K₂Cu₃P₄O₁₂F₄ (space group P2₁/c) by r2SCAN => formation energy -2.18 eV/atom
CdHfO3 (space group Pnma) by r2SCAN => field gradient Vzz (Cd) -6.58 ×10²¹ V/m², field gradient's asymmetry (Cd) 0.16, field gradient Vzz (Hf) 8.87 ×10²¹ V/m², field gradient's asymmetry (Hf) 0.06, quadrupole coupling size (Hf) 723 MHz, highest NQR line (Hf) 155 MHz
CsKPdBr4 (space group Pmmm) by r2SCAN+rVV10 => gap slope with pressure -85.1 meV/GPa, calculated gap slope with log volume 1.14 eV, calculated least direct gap slope with log volume 1.14 eV, hydrostatic bulk modulus 13.4 GPa
ZrSn(PO₄)₂ (space group C2/m) by r2SCAN shifted to the HSE06 gap => onset of direct absorption at 1 per μm 5.11 eV, calculated onset above band gap 0.17 eV, onset of direct absorption at 10 per μm 5.20 eV, direct absorption at 589 nm 0.00 per μm, efficiency of an ideal solar cell 0.5 μm thick by direct absorption 0.0 %
gamma2-Mn5Al8 (space group R3m) by r2SCAN => mean Bader basin volume (Mn) 16.0 Å³, mean Bader basin volume (Al) 13.5 Å³
K₂FeGeTe₄ (space group I-42m) by r2SCAN+rVV10 => effective density of valence states at 300 K 2.7e+20 per cm³, distance to the next valence band of its spin 0.93 eV, distance to the valence top of the other spin 0.32 eV
Lu₂Ru₃Si₅ (space group P4/mnc), 99Ru Mössbauer effect by r2SCAN => mean isomer shift against Ru metal -0.30 mm/s
Ag₂Cr₂TiS₆ (space group P-31m) by r2SCAN => electron effective mass 1.50 m_e
CaSnS₂F (space group P4/nmm) by r2SCAN+rVV10 => states at the Fermi level per eV per atom of its element (Ca 3d) 0.006, states at the Fermi level per eV per atom of its element (Sn 5s) 0.18, states at the Fermi level per eV per atom of its element (Sn 5p) 0.13, states at the Fermi level per eV per atom of its element (S 3p) 0.13, states at the Fermi level per eV per atom of its element (F 2p) 0.003
SrAl₄S₇ (space group Pmn2₁) by r2SCAN => elastic constant (C44) 14.7 GPa, elastic constant (C55) 7.9 GPa, elastic constant (C66) 8.7 GPa
YZn₃Sb₃ (space group P6₃/mmc) by r2SCAN+rVV10 shifted to the HSE06 gap => refractive index at long wavelengths 4.04, electronic permittivity 16.3, refractive index at 589 nm 4.99, birefringence at long wavelengths 0.132, birefringence at 589 nm 0.250, onset of direct absorption at 1 per μm 1.06 eV
HfIr₂Zn (space group Fm-3m) by r2SCAN => states at Fermi level with spin-orbit coupling 0.08 per eV per atom, cohesive energy with spin-orbit coupling 5.86 eV/atom